First-principles data

Formula  Case  Theory  Remark  ¹⁴N isotropic hyperfine coupling constant [MHz]  Axial part b of the ¹⁴N hyperfine interaction (A∥ = a_iso + 2b) [MHz]  C_Q(¹⁴N) [MHz]  N↑ − N↓ in the atom's Voronoi cell [electrons]
β-N4Si3  carbon-on-silicon substitution complexed with a carbon-on-silicon substitution, charge -1, spin 1/2, about C1 symmetry, nucleus: N with 1 C at 1.47 Å and 2 Si at 1.76 to 1.78 Å, 1.47 Å from the atom with the most spin  DD-PBE0 on HSE06 geometries  this charge is never the stable one  -2.90  2.29  -3.92  0.040